Computed values

| crystal | system | method | remark | ⁷⁵As NQCC [MHz] | local spin population from Voronoi analysis [electrons] |
|---|---|---|---|---|---|
| GaAs | pair made of a vacancy on the Ga sublattice and a S-for-As substitution, charge 0, spin 1, about Cs symmetry, nucleus: As with 4 Ga at 2.45 to 2.47 Å, 4.07 Å from the atom with the most spin, mean of 2 alike | DD-PBE0 on HSE06 geometries | the ground state is unsure | 9.39 | 0.041 |